Formula & Space group & Theory & Maximum atom-resolved spin moment [μ_B] \\
\hline
Ba$_{6}$Os$_{2}$N$_{6}$O & R$\bar{3}$, #148 & HSE06 & 0.756 \\